* hexagonal titanium silicon carbide (P6_3/mmc, #194), La diffusing by the vacancy mechanism, substituting for Si, as a complex with a vacant Si site: optB86b-vdW on r2SCAN geometries (remark: not checked against measurements) solute-vacancy binding energy (positive if they attract) -0.05 eV
* hexagonal tungsten carbide (P-6m2, #187), Cd diffusing by the vacancy mechanism, substituting for C, as a complex with a vacant C site: optB86b-vdW on r2SCAN geometries (remark: not checked against measurements; the host rearranges differently round the pair and the lone vacancy) solute-vacancy binding energy (positive if they attract) 0.65 eV
* cubic nickel monoaluminide (Pm-3m, #221), Be diffusing by the vacancy mechanism, substituting for Ni, as a complex with a vacant Ni site: RPBE on r2SCAN geometries (remark: not checked against measurements) solute-vacancy binding energy (positive if they attract) 0.02 eV
* cubic OsAl (Pm-3m, #221), Mo diffusing by the vacancy mechanism, Mo substituting for Os together with an Os vacancy as the initial state, whose lowest-energy solute-vacancy complex places Mo on an Al site: RPBE on r2SCAN geometries (remark: not checked against measurements; the host rearranges differently round the pair and the lone vacancy) solute-vacancy binding energy (positive if they attract) 0.43 eV
* hexagonal niobium disilicide (P6_222, #180), Fe diffusing by the vacancy mechanism, substituting for Nb, as a complex with a vacant Nb site: PBEsol on r2SCAN geometries (remark: not checked against measurements) solute-vacancy binding energy (positive if they attract) 0.31 eV
* TiSi2 (Fddd), Os migration by the vacancy mechanism, on Ti's site, paired with a vacancy of Ti, axes a < b < c: RPBE on r2SCAN geometries (remark: not checked against measurements) solute-vacancy binding energy (positive if they attract) 0.37 eV
* cubic trimolybdenum silicide (Pm-3n, #223), Cr diffusing by the vacancy mechanism, substituting for Mo, as a complex with a vacant Mo site: RPBE on r2SCAN geometries (remark: not checked against measurements) solute-vacancy binding energy (positive if they attract) 0.01 eV
* cubic ruthenium monosilicide (Pm-3m, #221), Fe diffusing by the vacancy mechanism, substituting for Si, as a complex with a vacant Si site: DFT (r2SCAN) (remark: not checked against measurements) solute-vacancy binding energy (positive if they attract) -0.12 eV